Calculated properties

| Formula | Space group | System | Functional | Remark | Result |
|---|---|---|---|---|---|
| gaseous Mo(CO)2(N2) | - | name: dicarbonyl(dinitrogen)molybdenum | ωB97M-V without VV10//ωB97X-D3(BJ) | not checked against measurements | average static electronic dipole polarizability 13.5 Å^3 |
| AlN | - | Sb<sub>i</sub> migration, path: the lowest for long-range travel within one plane, charge -1 | HSE06 | depends on the cell's size; a rival form or path lies close; not checked against measurements | lowest principal component of the activation elastic dipole tensor, transition state minus the orientation average of the ground state (positive if the crystal expands) -7.8 eV; intermediate principal component of the activation elastic dipole, saddle point minus orientation-averaged ground state (positive if it expands the crystal) -7.7 eV; maximum eigenvalue of the elastic dipole difference P<sub>saddle</sub> − ⟨P<sub>gs</sub>⟩, with ⟨ ⟩ the average over orientations (positive = expansive) 21.6 eV |
| gas-phase reaction TeH(nPr) → TeH + nPr | - | - | PBE0-D3(BJ) | spin-orbit coupling is treated only roughly | BDE at 298 K 211.5 kJ/mol; ΔS<sub>rxn</sub> at 298 K and 1 bar 158 J/(mol K) |
| Rh<sub>3</sub>In<sub>2</sub>S<sub>2</sub> | R-3m | r2SCAN lattice parameters and atomic positions | r²SCAN + Boltzmann transport with a constant mean free path | not checked against measurements | transverse ordinary magnetoresistance Δρ/ρ<sub>0</sub> (three-axis mean, B × mean free path = 100 T·nm) 0.39 %; transverse ordinary magnetoresistance Δρ/ρ<sub>0</sub> (three-axis mean, B × mean free path = 1000 T·nm) 16 %; ordinary (orbital) longitudinal magnetoresistance averaged over three axes at a field–mean-free-path product of 100 T nm 0.24 %; ordinary (orbital) longitudinal magnetoresistance averaged over three axes at a field–mean-free-path product of 1000 T nm 9.3 % |
| Si (Fd-3m) with Sn on 0.781% of the Si sites (3.9×10²⁰ cm⁻³) | - | periodic array of neutral dopants, at the undoped r2SCAN lattice, no spin-orbit coupling | TASK on r²SCAN geometries | not checked against measurements | E<sub>V</sub>(doped) − E<sub>V</sub>(undoped) with the host cores aligned 0.022 eV; VBM spectral weight 98 %; Sn contribution to the valence band maximum 2.6 %; dopant-induced CB edge shift (host-core reference) 0.000 eV; Bloch spectral weight of the CB edge 99 %; Sn character of the CBM 1.0 % |
| OH-terminated amorphous SiO<sub>2</sub> (4.1 OH nm⁻²) | - | S atom (in O2S; bonded to 2 O, and to O of the surface) of reacted SO2 (inserted into a surface Si-O bond), θ = 0.69 nm⁻² | r²SCAN+rVV10 | one small patch, and a learned potential made the glass; the surface is metastable, as it has a lower form; other products may be lower | shortest S–O bond 1.45 Å; largest bonded S–O distance 1.63 Å; S–O bond length to the surface 1.63 Å; z coordinate relative to the highest non-hydrogen atom of the slab without adsorbate 0.3 Å |
| amorphous TiO<sub>2</sub> surface with an OH density of 4.1 nm⁻² | - | reaction O-H* + Hf(NMe2)4 → O-Hf(NMe2)3* + HNMe2 (Hf(NMe2)4 = tetrakis(dimethylamido)hafnium) at a full inhibitor layer of pyridine (bound by pyridine + H* → C5H6N*; 1.4 per nm²), less one molecule per cell,, at a gas pressure of 10 Pa, in a 1.46 nm² simulation cell | transition-state theory on rev-vdW-DF2//r²SCAN+rVV10 | not checked against measurements; one patch of a glass that a learned potential made; with estimated vibrations | Arrhenius-form activation energy for release of the gaseous product from the surface at 250 °C 1.13 eV; log10 of the desorption rate constant of the gaseous product in s⁻¹ at 250 °C 7.1 |
| the reaction CoH(PF3)3* → Co(PF3)3* + H* on Si-terminated CoSi2(111) | - | - | optB88-vdW//rev-vdW-DF2 | this method puts whole depositions too far uphill | reaction energy relative to isolated adsorbed species, without coadsorbate interactions -0.21 eV |
| hydroxylated monoclinic HfO2(-111), with 2.3 terminal OH and 2.3 bridging OH per nm² | - | etch step *Hf + *OH + HCl(g) → *Hf-Cl + H2O(g) (HCl turning OH into H2O), 1.31 nm² cell | rev-vdW-DF2//r²SCAN+rVV10 | not checked against measurements; other bonds change too | energy change of reaction, separated reactants to products after desorption 1.58 eV; energy change from the separated reactants to the products as adsorbed, desorption not included -1.21 eV |
| reaction Rh(C2H4)2(acac)* → Rh(C2H4)(acac)* + C2H4* on Rh(211) | - | acac: acetylacetonate | r²SCAN+rVV10//rev-vdW-DF2 | this method puts whole depositions too far uphill; the slab's lower magnetic state isn't used | reaction energy relative to isolated adsorbed species, without coadsorbate interactions -1.57 eV |
| Ruddlesden-Popper phase Sr<sub>2</sub>TiO<sub>4</sub> with 1 Pb substituted for Sr in a cell of 4 formula units | - | stress-free, space group Cm | PBEsol | not checked against measurements | min. optical phonon freq. at Γ (28 atoms/cell, no NAC) 63 cm⁻¹; highest optical phonon frequency at q = 0 (28-atom cell, no non-analytical correction) 810 cm⁻¹ |
| bare (0001)-oriented ruthenium surface | - | surface Ru atom (bonded to 9 Ru, and to Si of the adsorbate; 0.1 Å below the adsorbate-free surface's top heavy atom) beside reacted Si2Cl6 (split into ClSi (on Ru), 3 × Cl (on Ru) and Cl2Si (on Ru)), θ = 0.99 nm⁻² | r²SCAN+rVV10 | other products may be lower | shortest Ru–Ru bond length 2.54 Å; longest Ru–Ru bond length 2.75 Å; length of the Ru-Si bond to the adsorbed species 2.25 Å |
| alpha-Ga<sub>2</sub>O<sub>3</sub> | R-3c | Ta-on-Ga substitution, chemical potentials referenced to the elemental phases | HSE06 | a hybrid suits this metal reservoir poorly; not checked against measurements | formation energy ΔE<sub>f</sub> with the Fermi level at the center of the bandgap -3.78 eV; equilibrium charge state for a mid-gap Fermi level 2 e; E<sub>form</sub> at the VBM (q = +2) -8.42 eV |
| diamond-cubic Ge | Fd-3m | As on Ge's site next to N on Ge's site, at the measured lattice, charge 0, atom: As with 3 Ge at 2.45 to 2.46 Å and 1 N at 3.14 Å, part of the defect | PBEsol ΔSCF on r²SCAN geometries | such values missed their lab check; one k-point can split like atoms by about 0.3 eV; less sure, as charge may have moved towards the hole | As 3d core-level binding energy shift relative to substitutional As on the Ge site in charge state +1 -0.95 eV |
| H-terminated GaN(0001) | - | neutral Mg atom on Ga's site, three out of four top-layer atoms carry H, 1.05 nm² simulation cell | RPBE//r²SCAN+rVV10 | r2SCAN+rVV10 missed its lab check; the polar slab has an unscreened field | segregation energy from the fifth atomic layer to the top atomic layer (a threefold site) (negative if favourable) -0.24 eV; segregation energy from the fifth to the third atomic layer (negative if favorable) -0.01 eV |
| cyclo-C(CC)CCHCHCH adsorbed on the Al/Ni-terminated NiAl(110) surface | - | - | rev-vdW-DF2 | - | shortest C-Al distance (adsorbate C, surface Al) 1.96 Å; shortest C-Ni distance (adsorbate C, surface Ni) 2.01 Å; max. C-C bond length (adsorbate) 1.49 Å |
| an isolated pair of neutral Mn and As atoms | - | lowest electronic state found, classical scattering by the repulsive part of the potential, by centre-of-mass energy | scalar-relativistic r²SCAN | not checked against measurements | momentum-transport cross section for collisions at 100 eV 3.71 Å²; momentum-transport cross section for collisions at 300 eV 2.30 Å²; momentum-transport cross section for collisions at 1000 eV 1.19 Å²; momentum-transport cross section for collisions at 3000 eV 0.597 Å² |
| SrPdGe<sub>3</sub> | I4mm | r2SCAN lattice parameters and atomic positions | PBEsol | - | Sharvin conductance per unit area through the (001) plane 0.388 ×10¹⁵ S/m²; Sharvin conductance per unit area through the (100) plane 0.525 ×10¹⁵ S/m²; Sharvin conductance per unit area through the (110) plane 0.526 ×10¹⁵ S/m²; Sharvin conductance per unit area through the (101) plane 0.513 ×10¹⁵ S/m²; Sharvin conductance per unit area through the (111) plane 0.518 ×10¹⁵ S/m² |
| gaseous ZrCl3(OMe2) | - | name: trichloro(dimethyl ether)zirconium | ωB97M-V//ωB97X-D3(BJ) | not checked against measurements | first adiabatic ionization energy 6.01 eV |
| short-circuited metal-ferroelectric-metal capacitor of P4mm KNbO<sub>3</sub>(001) with SrO-terminated SrRuO<sub>3</sub>(001) as the metal | - | 17 cation planes thick, ending in NbO2, cubic perovskite SrRuO3 strained to fit the film, abrupt single-domain model, planes counted from the interface that the polarization points away from | r²SCAN+rVV10 | not checked against measurements | out-of-plane polar cation–anion displacement δ<sub>z</sub> in cation plane 1 0.12 Å; out-of-plane polar cation–anion displacement δ<sub>z</sub> in cation plane 2 0.09 Å; out-of-plane polar cation–anion displacement δ<sub>z</sub> in cation plane 3 0.11 Å; out-of-plane polar cation–anion displacement δ<sub>z</sub> in cation plane 4 0.07 Å; out-of-plane polar cation–anion displacement δ<sub>z</sub> in cation plane 5 0.12 Å; out-of-plane polar cation–anion displacement δ<sub>z</sub> in cation plane 6 0.07 Å |
| gaseous MoH(CO) | - | name: carbonylhydridomolybdenum | ωB97X-D3(BJ) | - | Hirshfeld charge on Mo 0.26 e; Hirshfeld charge on H -0.24 e; sum of Hirshfeld atomic charges over the CO ligand -0.02 e; Hirshfeld spin population ρ<sub>spin</sub>(Mo) 4.55; Hirshfeld spin population ρ<sub>spin</sub>(H) 0.02; Hirshfeld N<sub>α</sub> − N<sub>β</sub> for the carbonyl ligand 0.43 |
| gas-phase reaction CH2F2 → CHF + HF | - | - | PBE0-D3(BJ) | the same calculation in ωB97M-V missed its lab check on main-group barriers; the saddle lies below the separated products | transition-state enthalpy relative to reactants at 298 K, one step 328.0 kJ/mol; activation entropy ΔS‡ at 298 K, 1 bar, one step 25 J/(mol K) |
| electron-induced cleavage of a free AlH(SiH<sub>3</sub>) molecule into neutral AlH, the SiH<sub>3</sub>⁺ fragment ion and 2 outgoing electrons | - | - | ωB97M-V//ωB97X-D3(BJ) | not checked against measurements | 0 K thermochemical threshold energy 9.37 eV |
| wurtzite GaN with Ca on 4.17% of the cation sites and Hf on 4.17% of the cation sites | - | stress-free, one quasi-random Ga44Ca2Hf2N48 cell, single domain | LDA | not checked against measurements | C11 331 GPa; C12 138 GPa; C13 110 GPa; C33 346 GPa; C44 86 GPa |